Computed values

We ran r²SCAN on a hydroxyl's O at interstitial H (charge -1; with two electrons trapped on metals) in amorphous In-Ga-Zn oxide (In:Ga:Zn = 4:2:3) (remark: such values missed their lab check; a learned potential made the glass; most sites may ionize in a larger cell; some sites include a lasting rearrangement of the glass; most sites are probably less stable than at charge +1) and found that its average absolute ¹⁷O quadrupole coupling constant C_Q for the 6 sites where O is bonded to 2 In and 1 Zn is 5.30 MHz. When the etch step CF3I(g) → CF2 (near the surface, with no covalent bond to it) + F (on 1 Si) + I (on 1 C and 1 Si) (CF3I breaking its C-I bond) on bare 4H polytype SiC(11-20) (surface unit cell of 1.07 nm²) is calculated with HSE06-D3(BJ)//r²SCAN+rVV10 (remark: not checked against measurements), the E_a from the adsorbed state is 0.46 eV, the energy of the transition state relative to the isolated reactants is -0.70 eV and the activation energy of the reverse reaction is 0.95 eV. When the Si(NH2)2(OH)-NHSiH3 + H3PO4 reaction in water (Si–N bond breaking, silicon nitride cluster model) (1 M etchant, 3 more waters treated explicitly, associative channel) is calculated with B3LYP-D4/C-PCM (remark: this method missed its lab check; probably overstates the barrier, as another protonated group would leave first; ωB97M-V's Si-N barriers are far below those from measured etch rates), the Gibbs free energy increase at 25 °C between the two points that define the ωB97M-V barrier is 72.1 kJ/mol. When an O atom (bonded to 3 Ga at 1.86 to 1.90 Å) in amorphous GaZnO_x (Ga/Zn = 2/1) (non-defective cell, melt-quench realization 7) is calculated with r²SCAN (remark: such values missed their lab check; a learned potential made the glass), the C_Q (e²qQ/h) of ¹⁷O is 5.66 MHz and the η_Q is 0.15. When the aqueous cleavage of the Si-Si bond of Si(OH)3-SiH2PH2 (a cluster model of phosphorus-doped silicon) by F⁻ (3 further explicit waters, etchant at 1 mol/L, associative path) is calculated with PBE0-D3(BJ)/SMD//B3LYP-D4 (remark: this method missed its lab check), the ΔG of the reactant complex vs. separated reactants (25 °C) is 8.4 kJ/mol, the Gibbs free energy change at 25 °C from the separated reactants to transition state 1 (Si-F bond-forming step) is 44.0 kJ/mol, the Gibbs free energy of the intermediate (adduct) relative to the separated reactants at 25 °C is 34.5 kJ/mol, the Gibbs energy ΔG of the second TS (silicon–silicon bond cleavage and hydrogen transfer) relative to the separate reactants at 25 °C is 49.0 kJ/mol and the Gibbs energy ΔG of the post-reactive complex relative to the reactants at infinite separation (25 °C) is -65.6 kJ/mol. When a pair made of a substitutional Al impurity at the Zn site and a substitutional Li impurity at the Zn site in indium gallium zinc oxide [P2/m, monoclinic] (ordered cation arrangement, net magnetization 1 μB (q = +1), 0 μB (q = 0)) is calculated with HSE06 + one-dimensional multiphonon theory (remark: other routes probably dominate; such values missed their lab check badly, and real capture can be far faster), the electron trapping cross-section at 300 K, direct multiphonon mechanism, trap charge +1 before capture is 1.4e-20 cm², the electron trapping cross-section at 150 K, direct multiphonon mechanism, trap charge +1 before capture is 1.1e-21 cm², the electron trapping cross-section at 450 K, direct multiphonon mechanism, trap charge +1 before capture is 1.2e-19 cm², the electron capture coefficient C_n at 300 K by direct multiphonon capture, initial charge state +1 is 3.3e-13 cm³/s and the E_a of the electron capture cross section around 300 K, defect initially in charge state +1 is 0.13 eV. When the reaction N2H4* → NH2NH* + H* on Mo(110) precovered with 12.5 CO per nm² (1.12 nm² cell) is calculated with optB88-vdW//rev-vdW-DF2 (remark: the same calculation in rev-vdW-DF2 missed its lab check on clean surfaces' barriers; any barrier to entering the layer is left out), the E_TS relative to the gas-phase reactant is -0.09 eV. When Na on In's site in InAlP2 [P-4m2] is calculated with r²SCAN with HSE06 band edges, the zero-phonon line for electron capture in charge state -1 is 1.29 eV, the Franck-Condon shift d_FC for capture of an electron by a center of charge -1 is 0.19 eV, the average phonon energy for electron capture in charge state -1 is 35 meV, the lower limit on the Huang–Rhys factor for electron capture by a center of charge -1 is 5.5, the classical electron capture barrier ΔE_b (initial charge -1) is 1.55 eV and the PL band width W(300 K) for electron capture by the -1 state is 0.25 eV. We ran LAK on r²SCAN geometries on an O atom (bonded to 2 Ga and 1 Zn; 1.76 Å from the defect) at interstitial H (charge +1; as a hydroxyl; nearest metals Ga at 2.4 Å, In at 2.5 Å, In at 2.5 Å, Zn at 2.7 Å and Ga at 2.9 Å) in amorphous In-Ga-Zn oxide (In:Ga:Zn = 1:3:2) (remark: such values missed their lab check; a learned potential made the glass) and found that its C_Q (e²qQ/h) of ¹⁷O is 4.13 MHz. When an O atom (bonded to 3 In and 1 Ga; 3.79 Å from the defect) (the higher in coupling of 2 such) at interstitial H (charge +1; as a hydroxyl; nearest metals In at 2.5 Å, In at 2.6 Å, In at 2.8 Å, Ga at 2.8 Å and In at 3.1 Å) in amorphous InGaO_x (In/Ga = 2/1) is calculated with r²SCAN (remark: such values missed their lab check; a learned potential made the glass), the C_Q (e²qQ/h) of ¹⁷O is 4.28 MHz and the η_Q is 0.19. When polar o-HfO2 with 6.25% of the cations replaced by Sn (film orientation (001), biaxial strain +2%, one Hf30Sn2O64 SQS, switching path: uniform, polar ↔ spacer layer swap) is calculated with HSE06 on r²SCAN+rVV10 geometries, the theoretical VBM–CBM gap (at the transition state) is 5.76 eV. We ran r²SCAN on HSE06 geometries on a substitutional Re impurity at the Si site in alpha-quartz silicon dioxide [P3221, trigonal] (q = +2, S = 1/2, approximately C2 symmetry) and found that its total oxygen spin population is 0.35 electrons, its total rhenium spin population is 0.64 electrons and its total silicon spin population is 0.01 electrons. When Cl-substituted α-Ga2O3 (R-3c, 1.04% Cl on the O site, 6.5×10²⁰ cm⁻³) (periodic dopants in charge state q = 0, undoped lattice parameters from r2SCAN, w/o SOC) is calculated with TASK on r²SCAN geometries (remark: not checked against measurements), the electron Fermi energy referenced to the conduction band edge is 0.821 eV. When a substitutional C impurity at the O site in rutile germanium oxide (q = -1, 1 unpaired spin, defect density 1e20 cm⁻³, without phonon-carrier scattering) is calculated with PBEsol (partly with r²SCAN force constants) + T-matrix and Boltzmann transport (remark: the same calculation in r2SCAN missed its lab check on dopants that give free carriers; leaves out scattering by the defect's spin or reorientation), the mean rate of pure mass-difference scattering of phonons by defects at 1.5 THz is 0.00056 ns⁻¹, the mean rate of pure mass-difference scattering of phonons by defects at 2 THz is 0.0017 ns⁻¹, the mean rate of pure mass-difference scattering of phonons by defects at 3 THz is 0.0076 ns⁻¹, the mean rate of pure mass-difference scattering of phonons by defects at 4 THz is 0.020 ns⁻¹, the mean rate of pure mass-difference scattering of phonons by defects at 6 THz is 0.28 ns⁻¹ and the mean rate of pure mass-difference scattering of phonons by defects at 8 THz is 1.3 ns⁻¹. When gaseous ZnCl2(thf) (name: dichloro(tetrahydrofuran)zinc) is calculated with binary-encounter-Bethe (BEB) theory on G0W0 levels//ωB97X-D3(BJ) (remark: not checked against measurements), the ionization rate constant K_iz for Maxwellian electrons at T_e = 2 eV is 3.7e-16 m³/s, the ionization rate constant K_iz for Maxwellian electrons at T_e = 3 eV is 3.5e-15 m³/s, the ionization rate constant K_iz for Maxwellian electrons at T_e = 5 eV is 2.5e-14 m³/s and the ionization rate constant K_iz for Maxwellian electrons at T_e = 10 eV is 1.4e-13 m³/s. When Ti at the W(001)/TiN(001) coincidence interface (solute coverage 1 atom per 0.80 nm², 8:9 coincidence cell, 45° rotation, TiN strained -0.2% and -0.2%) is calculated with GGA-PBEsol (remark: the same calculation in r2SCAN missed its lab check; an idealized interface, with no sites tried inside the TiN), the ΔW_sep per solute atom (Rice-Wang), solute on the W fracture surface, negative for embrittlement is -0.57 eV.